When the As(i) defect in zinc-blende gallium monoarsenide (charge 0, spin 1/2, about Cs symmetry, nucleus: As with 4 Ga at 2.43 to 2.48 Å, 4.63 Å from the atom with the most spin, mean of 2 alike) is calculated with HSE06 hybrid DFT (remark: the isotropic part lacks core polarization; in a test radical the isotropic part was over 25% off the all-electron value), the arsenic-75 hyperfine tensor eigenvalue with the smallest absolute value is 101 MHz, the ⁷⁵As principal hyperfine coupling constant of intermediate magnitude is 102 MHz and the ⁷⁵As principal hyperfine coupling constant of largest magnitude is 137 MHz.